First-principles data

Formula & Symmetry & Theory & Result \\
\hline
Y$_{12}$Ni$_6$Sb & #204 & r²SCAN & density of states at the Fermi level with spin-orbit coupling 0.91 per eV per atom \\
BaIrAl$_2$ & #160 & r²SCAN & density of states at the Fermi level with spin-orbit coupling 0.44 per eV per atom \\
CuAu & #12 & r²SCAN & density of states at the Fermi level with spin-orbit coupling 0.26 per eV per atom \\
TiTaNbW & #216 & r²SCAN & density of states at the Fermi level with spin-orbit coupling 1.12 per eV per atom; atomisation energy per atom including spin-orbit effects 6.53 eV per atom \\
Tl3CeMn2Se6 & C2/m & r2SCAN+rVV10 & density of states at the Fermi level with spin-orbit coupling 0.43 per eV per atom \\
UV2Se6 & C2/m & r2SCAN+rVV10 & density of states at the Fermi level with spin-orbit coupling 0.55 per eV per atom \\
Sc2Hf3ZrN6 & C2/m & r²SCAN & density of states at the Fermi level with spin-orbit coupling 0.26 per eV per atom; atomisation energy per atom including spin-orbit effects 7.08 eV per atom \\
Ta2V11 & R-3m & r²SCAN & density of states at the Fermi level with spin-orbit coupling 0.86 per eV per atom; atomisation energy per atom including spin-orbit effects 5.08 eV per atom \\
Ba4Au9In13 & P-6m2 & r²SCAN & density of states at the Fermi level with spin-orbit coupling 0.40 per eV per atom \\
La$_4$IrSe$_2$S & #10 & r2SCAN+rVV10 & density of states at the Fermi level with spin-orbit coupling 0.58 per eV per atom \\
CaSc$_4$Sb$_5$ & #71 & r2SCAN+rVV10 & density of states at the Fermi level with spin-orbit coupling 0.23 per eV per atom \\
Ti$_5$Sn$_3$Si & #193 & r²SCAN & density of states at the Fermi level with spin-orbit coupling 0.65 per eV per atom \\
Cs2HgBr & Cmcm & r2SCAN+rVV10 & density of states at the Fermi level with spin-orbit coupling 0.43 per eV per atom \\
Rb3Sc2HfTe6 & C2/m & r2SCAN+rVV10 & density of states at the Fermi level with spin-orbit coupling 0.44 per eV per atom \\
La$_4$IrGa$_3$ & #25 & r²SCAN & density of states at the Fermi level with spin-orbit coupling 0.94 per eV per atom \\
Ni$_5$Zn$_2$Sb & #139 & r²SCAN & density of states at the Fermi level with spin-orbit coupling 0.52 per eV per atom \\
Hf$_5$P$_6$ & #12 & r²SCAN & density of states at the Fermi level with spin-orbit coupling 0.29 per eV per atom; atomisation energy per atom including spin-orbit effects 5.88 eV per atom \\
ordered La$_4$Sn$_{0.5}$Ge$_{2.5}$ & #82 & r²SCAN & density of states at the Fermi level with spin-orbit coupling 0.01 per eV per atom \\
Pd$_3$PtGe$_2$ & #72 & r²SCAN & density of states at the Fermi level with spin-orbit coupling 0.19 per eV per atom \\
Bi3S4 & C2/m & r2SCAN+rVV10 & density of states at the Fermi level with spin-orbit coupling 0.42 per eV per atom \\
HfFe$_4$Al$_8$ & #139 & r²SCAN & density of states at the Fermi level with spin-orbit coupling 0.42 per eV per atom; atomisation energy per atom including spin-orbit effects 4.44 eV per atom \\
Hf$_2$Nb$_4$In$_3$C$_3$ & #15 & r²SCAN & density of states at the Fermi level with spin-orbit coupling 0.32 per eV per atom \\
ordered Ta$_{0.5}$Nb$_{0.5}$Se$_2$ & #187 & r2SCAN+rVV10 & density of states at the Fermi level with spin-orbit coupling 0.35 per eV per atom \\
Mg3Au2Ga & Immm & r²SCAN & density of states at the Fermi level with spin-orbit coupling 0.32 per eV per atom \\
La3WC3 & Cmcm & r²SCAN & density of states at the Fermi level with spin-orbit coupling 0.26 per eV per atom; atomisation energy per atom including spin-orbit effects 6.26 eV per atom \\
Ca2Zn2Sn3 & Cmcm & r²SCAN & density of states at the Fermi level with spin-orbit coupling 0.26 per eV per atom \\
AgMnIrO$_6$ & #163 & r²SCAN & density of states at the Fermi level with spin-orbit coupling 0.30 per eV per atom \\
Ti$_6$TaIn$_3$ & #11 & r²SCAN & density of states at the Fermi level with spin-orbit coupling 0.60 per eV per atom \\
CaTa$_6$Sn$_6$ & #191 & r²SCAN & density of states at the Fermi level with spin-orbit coupling 0.43 per eV per atom \\
Na$_3$MnPu$_2$S$_6$ & #12 & r²SCAN & density of states at the Fermi level with spin-orbit coupling 0.54 per eV per atom \\
AgSn$_2$Bi & #123 & r2SCAN+rVV10 & density of states at the Fermi level with spin-orbit coupling 0.56 per eV per atom \\
Ni$_2$IrPt$_2$ & #166 & r²SCAN & density of states at the Fermi level with spin-orbit coupling 1.29 per eV per atom; atomisation energy per atom including spin-orbit effects 5.16 eV per atom \\